{"formula": "WMn2B4", "sg": "Immm", "xc": "DFT-r2SCAN", "largest atomic moment [μB]": 2.17, "magnetisation [T]": 0.82, "size of the spin polarisation at Fermi level [%]": 29, "lead of parallel spins over the best other order [meV per magnetic atom]": 19.4}
{"formula": "(21-30) trigonal Li₆Ni₂CuN₃ surface", "sg": "P-31m, No. 162", "xc": "DFT-r2SCAN", "work function [eV]": 2.50}
{"formula": "triclinic CuGaGeP₃", "sg": "P1, No. 1", "xc": "r²SCAN+rVV10", "formation energy [eV per atom]": -0.21}
{"formula": "TaMn2Fe6", "sg": "I41/amd", "case": "(114) surface", "xc": "DFT-r2SCAN", "surface energy [J/m²]": 2.45}